At the r2SCAN+rVV10 level, polar orthorhombic (Pca21) Hf0.5Zr0.5O2 with Sr on 6.25% of the cation sites and W on 6.25% of the cation sites (stress-free, one quasi-random Hf14Zr14Sr2W2O64 cell) (remark: not checked against measurements) shows a tr(ε_∞)/3 of 4.96.